Relaxed structures from a DFT study of these cases:
- an O vacancy with 2 N in place of 2 O beside it near the interface of monoclinic HfO2(001) on amorphous SiO2
- an O vacancy near the interface of monoclinic HfO2(001) on amorphous SiO2

They can include metastable forms and reference structures, such as a clean host or a free molecule. Learned potentials proposed many of the starting structures, and made any amorphous part.

A periodic cell (Hf50N2O175Si39), relaxed in r2SCAN:
266
Lattice="11.4649 0 0 0.1224 11.5557 0 0 0 26.6217" pbc="T T T"
O 10.501 1.831 0.116
O 0.532 4.083 0.059
O 2.874 8.64 0.066
O 7.939 8.828 0.12
O 3.458 11.325 0.094
O 1.156 6.745 0.173
O 6.187 4.172 0.339
O 2.796 2.302 0.516
O 9.643 5.31 0.52
O 0.592 9.321 0.483
O 7.457 0.245 0.652
Hf 5.683 11.4 0.721
O 5.45 7.032 0.761
Hf 3.541 6.787 0.962
Hf 10.005 9.016 0.975
Hf 0.795 2.239 1.226
Hf 7.795 4.483 1.28
Hf 9.137 0.78 1.416
Hf 4.754 3.191 1.402
Hf 2.417 10.094 1.542
Hf 0.15 5.596 1.58
Hf 6.835 7.974 1.692
O 1.211 0.315 1.777
O 8.33 2.674 1.835
O 3.647 4.902 1.767
O 5.89 9.723 1.917
O 10.646 7.358 2.004
O 5.498 1.446 2.386
O 10.151 10.685 2.404
O 0.936 3.781 2.543
O 7.768 6.163 2.488
O 3.312 8.364 2.566
O 10.835 1.751 2.739
O 8.631 8.665 2.735
O 1.712 6.283 2.805
O 3.887 10.967 2.776
O 6.326 4.011 2.87
O 3.562 2.846 3.236
O 10.348 5.119 3.231
O 8.17 0.552 3.316
O 1.265 9.733 3.264
O 5.898 7.564 3.512
Hf 0.234 0.003 3.652
Hf 7.178 2.288 3.727
Hf 2.65 4.619 3.7
Hf 9.517 6.972 3.725
Hf 4.862 9.348 3.764
Hf 4.012 1.051 4.042
Hf 1.803 7.94 4.138
Hf 8.688 10.288 4.113
Hf 10.883 3.355 4.157
Hf 6.348 5.683 4.208
O 1.973 0.768 4.418
O 8.881 3.055 4.518
O 4.353 5.361 4.514
O 6.678 10.012 4.483
O 11.26 7.564 4.563
O 10.573 10.546 5.049
O 5.903 1.3 5.068
O 1.339 3.637 5.095
O 8.254 5.92 5.143
O 3.683 8.238 5.18
O 11.173 1.463 5.31
O 2.1 6.085 5.418
O 8.976 8.374 5.388
O 4.405 10.719 5.371
O 6.639 3.768 5.466
O 3.638 2.062 5.911
O 1.399 8.995 5.922
O 10.532 4.364 5.98
O 8.307 11.255 5.962
O 5.988 6.586 6.082
Hf 1.625 1.735 6.269
Hf 10.88 8.628 6.348
Hf 6.314 10.929 6.333
Hf 8.519 4.041 6.398
Hf 3.964 6.346 6.404
Hf 9.934 0.416 6.707
Hf 5.354 2.712 6.766
Hf 0.806 5.085 6.786
Hf 7.742 7.322 6.824
Hf 3.146 9.645 6.772
O 8.946 2.198 7.115
O 6.735 9.086 7.134
O 2.224 11.464 7.082
O 4.441 4.524 7.194
O 11.352 6.871 7.22
O 6.249 1.015 7.706
O 1.701 3.365 7.699
O 10.932 10.281 7.653
O 8.615 5.633 7.804
O 4.048 7.943 7.808
O 0.143 1.306 7.861
O 9.383 8.196 8.042
O 4.825 10.493 7.981
O 7.066 3.586 8.149
O 2.498 5.921 8.056
O 2.042 9.288 8.523
O 8.904 0.091 8.552
O 4.285 2.376 8.577
O 11.216 4.755 8.614
O 6.695 6.983 8.743
Hf 1.111 11.116 8.871
Hf 7.973 1.844 8.971
Hf 3.393 4.208 8.991
Hf 5.711 8.771 8.99
Hf 10.264 6.532 9.089
Hf 4.767 0.555 9.338
Hf 0.226 2.911 9.284
Hf 9.443 9.827 9.401
Hf 2.528 7.563 9.484
Hf 7.169 5.182 9.552
O 9.688 2.569 9.741
O 7.429 9.53 9.73
O 2.769 0.131 9.788
O 0.58 7.146 9.908
O 5.142 4.803 9.968
O 11.335 10.112 10.222
O 6.659 0.801 10.307
O 2.104 3.132 10.281
O 0.435 1.04 10.363
O 9.005 5.481 10.461
O 4.467 7.704 10.481
O 2.873 5.579 10.644
O 5.171 10.19 10.586
O 9.74 7.963 10.719
O 7.452 3.245 10.872
O 4.431 1.566 11.148
O 11.39 3.881 11.192
O 2.18 8.924 11.152
O 9.016 10.91 11.159
Hf 2.282 1.325 11.417
O 6.716 6.083 11.555
Hf 7.151 10.395 11.634
Hf 9.463 3.462 11.658
Hf 4.731 5.913 11.669
Hf 0.125 8.295 11.714
Hf 10.719 0.049 11.882
Hf 6.196 2.044 11.925
Hf 3.887 9.47 11.995
Hf 1.623 4.603 12.075
Hf 8.456 6.941 12.342
O 7.58 8.678 12.352
O 1.485 6.858 12.516
O 5.232 3.754 12.705
O 11.035 9.834 12.741
O 3.235 11.303 12.684
N 9.587 1.769 12.759
O 2.7 2.939 12.792
N 0.879 0.767 12.857
O 7.298 0.667 13.07
O 9.268 4.815 13.145
O 10.474 6.97 13.121
O 3.993 7.77 13.104
O 5.603 10.448 13.138
O 3.326 5.445 13.309
Si 4.095 3.001 13.622
O 0.451 4.729 13.635
Si 2.675 6.921 13.616
O 4.834 1.488 13.76
Si 1.944 11.345 13.753
Si 10.545 5.506 13.928
Si 8.691 1.058 13.995
O 1.902 9.7 13.961
O 8.035 6.86 14.332
Si 5.33 11.485 14.351
O 9.631 11.32 14.646
O 2.032 7.427 15.037
O 3.818 3.479 15.094
O 1.969 0.386 15.272
O 8.164 1.911 15.316
Si 1.438 8.93 15.335
O 4.245 10.686 15.255
O 6.289 0.246 15.49
O 10.423 5.408 15.536
O 11.321 9.184 15.474
O 8.715 9.102 15.566
Si 8.099 7.609 15.738
Si 9.965 10.088 15.695
Si 6.912 1.498 16.293
Si 3.027 11.031 16.254
O 6.634 7.769 16.391
O 5.949 2.799 16.472
Si 4.547 3.623 16.514
O 2.222 9.65 16.576
O 4.702 5.21 16.751
O 8.928 6.873 16.949
Si 10.208 5.908 17.051
O 10.124 10.659 17.211
O 3.384 0.304 17.534
O 11.518 6.747 17.541
O 3.493 2.996 17.552
O 4.468 7.786 17.647
Si 6.005 8.346 17.748
O 7.172 0.881 17.774
O 6.297 9.931 17.797
Si 4.114 6.212 17.89
O 2.529 6.03 18.012
O 10.013 4.725 18.176
Si 3.06 1.676 18.352
O 1.483 1.693 18.654
Si 1.148 6.468 18.706
Si 7.013 11.096 18.679
Si 10.055 10.68 18.833
O 4.87 5.725 19.236
O 6.567 7.739 19.162
O 8.476 10.658 19.244
O 10.695 0.447 19.359
Si 10.692 4.438 19.649
O 1.387 7.784 19.59
O 10.818 9.441 19.572
O 3.974 1.687 19.663
O 0.605 5.288 19.669
Si 0.359 1.506 19.807
O 5.95 11.34 19.879
O 11.04 2.9 19.956
Si 6.065 6.467 20.028
O 7.311 5.48 20.277
Si 0.71 9.011 20.366
O 1.81 10.21 20.388
Si 4.821 0.768 20.675
O 9.745 4.904 20.877
O 1.145 1.046 21.173
O 5.832 1.721 21.486
Si 8.277 5.049 21.503
O 5.42 6.838 21.478
O 3.66 0.017 21.562
Si 2.171 11.287 21.558
O 0.43 8.609 21.927
O 5.19 4.198 21.978
O 7.721 3.624 22.107
Si 6.23 3.01 22.352
Si 5.012 5.705 22.562
O 8.259 6.226 22.643
O 1.676 10.636 22.982
O 3.527 5.829 23.124
Si 0.697 9.358 23.347
O 5.995 5.833 23.842
O 6.066 2.475 23.884
O 10.737 9.812 23.94
Si 7.384 6.616 23.971
O 10.122 0.7 24.339
O 7.096 8.174 24.261
O 11.219 2.984 24.425
O 1.724 4.632 24.374
O 1.31 8.422 24.533
O 8.254 10.423 24.519
O 3.55 1.432 24.596
Si 3.224 5.158 24.577
O 10.732 5.51 24.754
Si 9.787 10.768 24.809
Si 4.831 2.427 24.909
O 4.171 3.891 24.951
Si 0.334 4.351 25.069
Si 11.091 1.607 25.214
O 8.161 6.026 25.268
Si 7.259 9.41 25.315
O 1.136 1.075 25.668
O 3.441 6.208 25.727
Si 9.691 6.22 25.764
O 5.93 10.191 25.752
Si 2.77 1.097 25.981
O 10.139 7.732 25.995
Si 1.374 8.226 26.145
O 5.245 1.834 26.382
O 9.967 10.766 26.426

A periodic cell (Hf50N2O175Si39, charge -2), relaxed in r2SCAN:
266
Lattice="11.4649 0 0 0.1224 11.5557 0 0 0 26.6217" pbc="T T T"
O 10.487 1.838 0.1
O 0.519 4.091 0.052
O 2.863 8.654 0.091
O 7.921 8.841 0.112
O 3.444 11.33 0.083
O 1.152 6.742 0.193
O 6.151 4.182 0.301
O 2.763 2.307 0.501
O 9.629 5.306 0.523
O 0.57 9.322 0.512
O 7.439 0.251 0.629
Hf 5.66 11.413 0.719
O 5.431 7.029 0.762
Hf 3.522 6.792 0.977
Hf 9.978 9.026 0.988
Hf 0.769 2.242 1.231
Hf 7.753 4.497 1.255
Hf 9.11 0.795 1.414
Hf 4.727 3.205 1.399
Hf 0.124 5.595 1.595
Hf 2.398 10.109 1.561
O 3.606 4.903 1.742
Hf 6.808 7.988 1.693
O 1.185 0.326 1.766
O 8.301 2.69 1.796
O 5.851 9.733 1.889
O 10.617 7.363 1.992
O 5.467 1.449 2.356
O 10.122 10.694 2.39
O 0.907 3.781 2.541
O 7.739 6.171 2.464
O 3.285 8.365 2.566
O 10.803 1.755 2.73
O 8.604 8.676 2.721
O 6.287 4.021 2.825
O 1.685 6.285 2.804
O 3.862 10.978 2.763
O 3.543 2.865 3.226
O 10.328 5.133 3.23
O 8.143 0.572 3.293
O 1.244 9.751 3.269
O 5.881 7.588 3.503
Hf 0.203 0.018 3.664
Hf 7.141 2.306 3.71
Hf 2.613 4.629 3.713
Hf 9.486 6.986 3.728
Hf 4.831 9.364 3.767
Hf 3.97 1.064 4.044
Hf 8.654 10.306 4.118
Hf 10.854 3.363 4.17
Hf 6.314 5.693 4.199
Hf 1.771 7.945 4.15
O 1.933 0.794 4.397
O 6.643 10.045 4.45
O 8.847 3.071 4.482
O 4.318 5.392 4.472
O 11.224 7.574 4.55
O 5.865 1.325 5.029
O 10.544 10.567 5.037
O 1.311 3.652 5.092
O 8.223 5.941 5.115
O 3.65 8.264 5.161
O 11.145 1.482 5.315
O 4.367 10.744 5.345
O 6.599 3.79 5.397
O 2.067 6.097 5.406
O 8.945 8.398 5.366
O 3.593 2.057 5.897
O 1.359 8.987 5.915
O 8.271 11.273 5.941
O 10.494 4.377 5.963
O 5.953 6.585 6.057
Hf 1.584 1.739 6.297
Hf 6.266 10.96 6.328
Hf 8.472 4.059 6.375
Hf 3.923 6.359 6.405
Hf 10.841 8.633 6.359
Hf 9.897 0.426 6.725
Hf 5.314 2.747 6.745
Hf 0.77 5.082 6.807
Hf 7.701 7.347 6.819
Hf 3.104 9.662 6.775
O 2.147 11.459 7.039
O 8.914 2.217 7.073
O 4.372 4.537 7.146
O 6.69 9.11 7.08
O 11.323 6.876 7.212
O 6.199 1.045 7.649
O 10.882 10.281 7.638
O 1.654 3.354 7.699
O 8.576 5.643 7.766
O 4.002 7.952 7.767
O 0.095 1.303 7.901
O 4.773 10.517 7.941
O 7.008 3.622 8.031
O 2.447 5.915 8.043
O 9.347 8.196 8.022
O 8.859 0.11 8.53
O 4.257 2.425 8.537
O 2.006 9.303 8.509
O 11.174 4.746 8.602
O 6.663 7.024 8.686
Hf 7.908 1.876 8.928
Hf 1.066 11.127 8.903
Hf 3.325 4.211 9.006
Hf 5.667 8.808 8.965
Hf 10.227 6.536 9.095
Hf 4.665 0.605 9.348
Hf 0.179 2.912 9.354
Hf 9.4 9.841 9.409
Hf 7.114 5.208 9.494
Hf 2.481 7.569 9.49
O 2.678 0.225 9.7
O 9.633 2.566 9.724
O 7.391 9.546 9.68
O 5.087 4.859 9.892
O 0.529 7.109 9.924
O 6.595 0.85 10.231
O 11.305 10.097 10.211
O 2.037 3.182 10.302
O 8.944 5.514 10.412
O 4.442 7.724 10.396
O 0.393 1.028 10.469
O 5.151 10.232 10.518
O 7.368 3.307 10.632
O 2.823 5.617 10.653
O 9.696 7.973 10.71
O 4.32 1.618 11.101
O 2.13 8.831 11.129
O 8.966 10.906 11.129
O 11.274 3.914 11.204
O 6.682 6.093 11.519
Hf 2.215 1.185 11.614
Hf 9.287 3.479 11.638
Hf 7.076 10.457 11.61
Hf 4.692 5.908 11.664
Hf 0.101 8.311 11.736
Hf 6.144 2.18 11.82
Hf 10.64 0.086 11.919
Hf 3.89 9.461 11.925
Hf 1.545 4.593 12.047
Hf 8.417 6.993 12.307
O 7.49 8.703 12.303
O 3.155 11.149 12.353
O 5.06 3.853 12.568
O 1.439 6.896 12.621
N 9.559 1.742 12.676
O 10.911 9.814 12.737
O 2.562 2.924 12.827
O 7.129 0.637 12.871
O 4.019 7.687 13.023
N 0.776 0.685 13.068
O 9.231 4.873 13.104
O 10.439 6.994 13.117
O 5.491 10.411 13.145
O 3.267 5.391 13.295
O 4.74 1.554 13.643
Si 8.116 1.885 13.563
Si 4.005 3.064 13.554
O 0.407 4.733 13.637
Si 2.709 6.889 13.611
Si 10.505 5.519 13.903
Si 5.043 0.001 14.245
O 8.059 6.929 14.326
O 1.616 9.823 14.278
Si 0.872 11.336 14.443
O 3.837 3.498 15.063
O 2.318 7.403 15.104
O 3.953 10.973 15.119
O 10.838 11.043 15.094
O 8.135 1.768 15.241
O 6.128 0.227 15.416
O 10.354 5.351 15.521
Si 1.604 8.801 15.538
O 8.959 9.128 15.51
Si 8.219 7.683 15.715
O 1.55 0.411 15.754
O 11.515 8.621 15.94
Si 10.358 9.778 15.97
Si 6.875 1.407 16.204
Si 2.911 11.1 16.323
O 6.762 7.881 16.385
O 5.938 2.73 16.472
Si 4.556 3.576 16.485
O 2.42 9.586 16.722
O 4.742 5.159 16.766
Si 10.216 5.852 17.04
O 9.012 6.919 16.953
O 3.471 2.991 17.527
O 0.128 6.547 17.543
O 10.199 10.272 17.499
O 3.429 0.311 17.598
O 4.563 7.718 17.636
O 7.207 0.804 17.687
Si 6.074 8.332 17.751
Si 4.18 6.161 17.905
O 6.287 9.919 17.862
O 2.602 6.01 18.118
O 9.97 4.7 18.212
Si 3.052 1.689 18.363
O 1.473 1.691 18.686
Si 1.172 6.37 18.748
Si 7.009 11.111 18.684
Si 10.026 10.575 19.051
O 4.949 5.68 19.249
O 6.641 7.707 19.161
O 10.705 0.369 19.43
O 8.432 10.694 19.369
O 1.29 7.72 19.615
O 3.935 1.766 19.706
Si 10.681 4.386 19.663
O 0.63 5.18 19.704
Si 0.348 1.464 19.826
O 5.924 11.42 19.849
O 10.708 9.39 19.938
O 10.984 2.835 19.968
Si 6.121 6.452 20.035
O 7.359 5.468 20.311
O 1.788 10.132 20.442
Si 0.696 8.922 20.486
Si 4.791 0.808 20.671
O 9.775 4.869 20.924
O 1.143 1.008 21.193
O 3.651 -0.001 21.54
O 5.804 1.728 21.522
Si 8.306 5.03 21.544
O 5.452 6.843 21.474
Si 2.167 11.249 21.57
O 5.196 4.213 21.98
O 0.542 8.478 22.045
O 7.724 3.611 22.14
Si 6.221 3.019 22.372
Si 5.016 5.721 22.559
O 8.277 6.211 22.681
O 1.693 10.617 23.011
O 3.527 5.856 23.11
Si 0.728 9.337 23.403
O 5.99 5.841 23.846
O 6.05 2.501 23.906
O 10.75 9.814 23.933
Si 7.38 6.62 23.99
O 10.115 0.702 24.325
O 7.09 8.181 24.257
O 11.232 2.985 24.415
O 1.695 4.691 24.359
O 8.259 10.417 24.498
O 3.526 1.446 24.586
Si 3.203 5.196 24.569
O 1.32 8.419 24.592
O 10.694 5.502 24.752
Si 9.789 10.766 24.8
Si 4.799 2.449 24.911
O 4.129 3.909 24.925
Si 0.319 4.363 25.068
Si 11.085 1.608 25.204
O 8.135 6.034 25.299
Si 7.25 9.425 25.309
O 1.119 1.054 25.645
O 3.433 6.242 25.717
O 5.921 10.214 25.725
Si 9.675 6.225 25.778
Si 2.749 1.098 25.975
O 10.124 7.737 25.991
Si 1.363 8.229 26.196
O 5.211 1.849 26.375
O 9.962 10.766 26.413

A periodic cell (Hf50N2O175Si39, charge +2, net moment 2 μB), relaxed in r2SCAN:
266
Lattice="11.4649 0 0 0.1224 11.5557 0 0 0 26.6217" pbc="T T T"
O 10.509 1.825 0.109
O 0.544 4.072 0.05
O 2.894 8.629 0.063
O 7.956 8.828 0.114
O 3.465 11.315 0.092
O 1.179 6.734 0.181
O 6.188 4.156 0.338
O 2.81 2.29 0.516
O 9.661 5.298 0.525
O 0.612 9.31 0.479
O 7.469 0.245 0.641
O 5.481 7.017 0.744
Hf 5.698 11.391 0.688
Hf 3.572 6.777 0.931
Hf 10.024 9.007 0.958
Hf 0.806 2.231 1.209
Hf 7.803 4.477 1.262
Hf 9.151 0.771 1.397
Hf 4.753 3.178 1.384
Hf 2.429 10.085 1.525
Hf 0.162 5.584 1.562
Hf 6.854 7.973 1.671
O 1.218 0.304 1.776
O 8.341 2.671 1.838
O 3.657 4.899 1.77
O 5.899 9.717 1.912
O 10.665 7.351 2.008
O 5.509 1.446 2.389
O 10.164 10.681 2.406
O 0.946 3.773 2.538
O 7.782 6.157 2.482
O 3.322 8.355 2.563
O 10.849 1.744 2.741
O 8.645 8.658 2.73
O 1.71 6.272 2.817
O 3.891 10.959 2.778
O 6.341 4.01 2.87
O 3.563 2.835 3.23
O 10.353 5.106 3.229
O 8.174 0.54 3.303
O 1.274 9.721 3.262
O 5.908 7.554 3.499
Hf 0.37 11.546 3.634
Hf 7.19 2.276 3.702
Hf 2.663 4.611 3.678
Hf 9.531 6.959 3.702
Hf 4.873 9.337 3.739
Hf 4.024 1.043 4.02
Hf 10.893 3.347 4.137
Hf 1.813 7.93 4.113
Hf 8.705 10.283 4.088
Hf 6.36 5.68 4.183
O 1.983 0.764 4.421
O 8.892 3.035 4.533
O 4.365 5.353 4.517
O 6.694 9.999 4.484
O 11.271 7.547 4.57
O 10.584 10.531 5.05
O 5.911 1.292 5.069
O 1.343 3.626 5.097
O 8.26 5.909 5.141
O 3.692 8.225 5.175
O 11.184 1.452 5.325
O 2.107 6.072 5.424
O 8.986 8.365 5.386
O 4.415 10.705 5.366
O 6.65 3.764 5.476
O 3.647 2.061 5.91
O 1.413 8.985 5.921
O 8.321 11.273 5.947
O 10.541 4.371 5.974
O 5.998 6.599 6.073
Hf 1.64 1.731 6.249
Hf 10.898 8.619 6.32
Hf 6.33 10.934 6.299
Hf 8.536 4.038 6.377
Hf 3.978 6.346 6.374
Hf 9.947 0.405 6.686
Hf 5.363 2.711 6.741
Hf 3.16 9.637 6.74
Hf 0.818 5.07 6.759
Hf 7.75 7.32 6.789
O 8.984 2.204 7.148
O 6.765 9.098 7.147
O 2.226 11.451 7.077
O 4.46 4.53 7.198
O 11.365 6.861 7.239
O 10.938 10.276 7.649
O 6.269 1.023 7.708
O 1.711 3.366 7.705
O 8.619 5.644 7.807
O 4.061 7.944 7.808
O 0.157 1.294 7.899
O 9.394 8.189 8.039
O 4.838 10.501 7.968
O 2.506 5.921 8.059
O 7.087 3.587 8.172
O 8.885 0.063 8.542
O 2.055 9.281 8.523
O 4.299 2.383 8.576
O 11.201 4.72 8.614
O 6.694 6.989 8.739
Hf 1.139 11.098 8.844
Hf 7.986 1.83 8.951
Hf 3.41 4.214 8.965
Hf 5.718 8.78 8.959
Hf 10.279 6.519 9.056
Hf 4.794 0.558 9.299
Hf 0.233 2.899 9.273
Hf 9.435 9.804 9.345
Hf 7.163 5.199 9.519
Hf 2.545 7.547 9.452
O 2.797 0.165 9.761
O 9.714 2.482 9.81
O 7.439 9.523 9.762
O 0.587 7.123 9.923
O 5.158 4.813 9.974
O 11.305 10.104 10.197
O 6.655 0.812 10.326
O 2.102 3.143 10.279
O 0.504 0.983 10.43
O 9.029 5.409 10.453
O 4.458 7.726 10.49
O 2.891 5.584 10.647
O 5.171 10.195 10.571
O 9.732 7.943 10.729
O 7.463 3.247 10.91
O 4.422 1.589 11.132
O 2.161 8.918 11.146
O 11.391 3.891 11.197
O 9.011 10.96 11.163
Hf 2.356 1.382 11.367
Hf 9.447 3.609 11.575
O 6.739 6.121 11.556
Hf 7.13 10.42 11.614
Hf 4.747 5.92 11.666
Hf 0.133 8.238 11.697
Hf 10.812 11.513 11.785
Hf 6.179 2.073 11.929
Hf 3.87 9.447 11.95
Hf 1.634 4.633 12.078
Hf 8.431 6.996 12.397
O 7.594 8.749 12.418
O 1.498 6.858 12.538
O 3.066 11.291 12.609
O 5.218 3.781 12.703
O 11.155 9.86 12.723
N 9.618 1.738 12.819
O 2.688 2.948 12.806
N 0.808 0.831 12.954
O 7.413 0.778 13.05
O 10.477 6.97 13.121
O 3.997 7.792 13.11
O 5.566 10.586 13.084
O 9.297 4.794 13.178
O 3.342 5.452 13.314
Si 4.082 3.051 13.644
O 0.463 4.733 13.638
Si 2.694 6.927 13.641
O 4.813 1.523 13.746
Si 1.919 11.317 13.815
Si 10.563 5.514 13.959
O 1.908 9.693 14.016
Si 8.708 1.028 14.123
O 8.049 6.873 14.359
Si 5.306 11.542 14.365
O 9.667 11.296 14.693
O 3.8 3.488 15.121
O 2.057 7.421 15.065
O 4.202 10.749 15.229
O 1.921 0.406 15.3
O 8.207 1.902 15.412
Si 1.451 8.911 15.393
O 6.316 0.279 15.452
O 11.332 9.161 15.502
O 10.447 5.425 15.557
O 8.725 9.098 15.602
Si 8.105 7.605 15.786
Si 9.983 10.061 15.77
Si 6.902 1.505 16.345
Si 3.013 11.061 16.289
O 6.635 7.764 16.41
O 5.94 2.805 16.463
Si 4.542 3.641 16.544
O 2.235 9.668 16.608
O 4.708 5.226 16.752
O 8.941 6.863 16.974
Si 10.233 5.91 17.087
O 10.151 10.658 17.258
O 3.408 0.342 17.532
O 3.501 3.015 17.589
O 0.075 6.76 17.555
O 4.472 7.794 17.663
O 7.13 0.872 17.807
Si 6.01 8.344 17.775
O 6.306 9.931 17.8
Si 4.127 6.219 17.911
O 2.543 6.031 18.023
O 10.043 4.722 18.195
Si 3.072 1.694 18.396
O 1.496 1.677 18.683
Si 1.17 6.477 18.729
Si 7.005 11.078 18.719
Si 10.065 10.683 18.89
O 4.901 5.721 19.238
O 6.583 7.74 19.177
O 8.479 10.661 19.265
O 10.7 0.454 19.401
O 1.415 7.804 19.59
O 10.828 9.438 19.605
O 4 1.679 19.689
Si 10.719 4.444 19.678
O 0.626 5.301 19.69
Si 0.373 1.508 19.848
O 5.938 11.302 19.911
O 11.067 2.907 19.978
Si 6.091 6.461 20.044
O 7.34 5.479 20.286
Si 0.731 9.014 20.389
O 1.82 10.223 20.41
Si 4.834 0.755 20.713
O 9.771 4.912 20.897
O 1.16 1.053 21.21
O 5.869 1.702 21.495
Si 8.3 5.042 21.519
O 5.44 6.828 21.488
O 3.669 0.021 21.599
Si 2.182 11.289 21.592
O 0.454 8.595 21.94
O 5.219 4.184 21.973
O 7.75 3.611 22.112
Si 6.26 2.999 22.356
Si 5.029 5.687 22.562
O 8.274 6.21 22.666
O 1.683 10.63 23.009
O 3.538 5.802 23.11
Si 0.712 9.344 23.36
O 6.083 2.47 23.889
O 5.999 5.814 23.854
Si 7.388 6.596 23.984
O 10.751 9.788 23.958
O 10.137 0.685 24.332
O 7.107 8.157 24.264
O 11.228 2.974 24.414
O 1.729 4.628 24.366
O 1.328 8.398 24.535
O 8.265 10.416 24.515
O 3.561 1.415 24.589
Si 3.233 5.141 24.562
O 10.733 5.497 24.751
Si 9.799 10.758 24.804
Si 4.842 2.414 24.899
O 4.171 3.872 24.961
Si 0.34 4.341 25.056
Si 11.1 1.6 25.203
O 8.158 6.014 25.294
Si 7.274 9.398 25.301
O 1.144 1.076 25.676
O 3.457 6.195 25.711
O 5.941 10.176 25.744
Si 9.697 6.204 25.763
Si 2.781 1.087 25.972
O 10.153 7.714 26.003
Si 1.393 8.211 26.142
O 5.252 1.816 26.377
O 9.977 10.762 26.428
